Calculated properties

HSE06+D3(BJ) run on ZnHg₂S₃ (C2) finished: calculated widest DOS gap near the Fermi level E_F = 2.456 eV, calculated energy gap between occupied and unoccupied states = 2.456 eV
HSE06 hybrid DFT run on In₅CoYb (P4/mmm), neutral In_{Yb} defect, 28-atom supercell, elemental reference states (remark: doubtful: it includes the strain energy of another functional's geometry) finished: formation energy E_f = 2.67 eV
HSE06 hybrid DFT run on AgBaF₅ (P-1), (100) facet, 8.3 Å slab finished: surface energy = 0.33 J m-2
DFT (PBEsol) run on AgInS₂ (AIS) (C2/m) finished: crystal density = 5.052 g/cm^3, mean nearest-neighbour distance = 2.390 angstrom, S–neighbour distance averaged over the 4 closest atoms = 2.537 angstrom; vs measured: AgInS2 (chalcopyrite, I-42d): density = 5 g/cm³ (low-temperature form)